NaZr4(CN2)2N4 (#187); r2SCAN; cell volume per atom 12.8 Å³/atom
(111)-oriented LiNiAl2 surface (#225), no spin; r2SCAN; work function 3.38 eV